First-principles data

Formula, Symmetry, System, Method, Remark, Result
cubic BAs, F-43m, "As on B's site next to Si on B's site, charge -1", r2SCAN, such values missed their lab check; one k-point can split like atoms by about 0.3 eV, "As 3d initial-state CLS (binding-energy scale, perfect-crystal reference) of one atom at a distance of 3.9 Å from the defect centre -1.21 eV"
amine-functionalized monoclinic HfO2(001) bearing 3.8 bridging NH2 and 3.8 bridging OH groups per square nanometer, -, "surface O atom (bonded to H and 2 Hf; accepting an H bond from O; 0.3 Å below the adsorbate-free surface's top heavy atom) beside reacted Cl2 (split into Cl (on Hf) and Cl (on N)), coverage 0.95 per nm²", PBEsol ΔSCF on r²SCAN+rVV10 geometries, "its lab check passed, but had no case like this; the surface is metastable, as it has a lower form; other products may be lower", "EB(O 1s) (adsorbate-free surface E_vac = 0, calibrated to one experimental line) 536.48 eV; O 1s chemical shift referenced to the substrate's own O 1s line 1.66 eV"